1. olivine Mn2GeS4: r2SCAN meta-GGA electron occupation of the 3d subshell per manganese atom 5.3, normalized first moment of the occupied Mn 3d projected density of states about the VBM -2.95 eV, electron occupation of the 4s subshell per germanium atom 1.2, normalized first moment of the occupied Ge 4s projected density of states about the VBM -10.99 eV, electron occupation of the 4p subshell per germanium atom 2.2, electron occupation of the 3p subshell per sulfur atom 4.8
2. monoclinic PtBrCl3 (space group Cc, no. 9): r2SCAN+rVV10 minimum Pt–Cl interatomic distance 2.28 Å, minimum Pt–Br interatomic distance 2.42 Å